Computed values

Compound, System, Theory, Remark, "O 1s chemical shift in binding energy, referenced to the average of all O sites in the defect-free film [eV]"
InGaZnO4 with an amorphous structure, "O atom (neighbours Zn at 1.88 Å (which has 4 O), Zn at 2.02 Å (4 O), Zn at 2.02 Å (4 O), In at 2.30 Å (4 O); 2.54 Å from the defect) at an O vacancy holding two H (charge 0; as two H on metals; the missing O was bonded to 2 In, 1 Ga and 1 Zn; nearest metals In at 2.1 Å, Zn at 2.2 Å, Ga at 2.3 Å, In at 2.6 Å and Zn at 3.0 Å)", r2SCAN ΔSCF, not checked against measurements; a learned potential made the glass, -0.74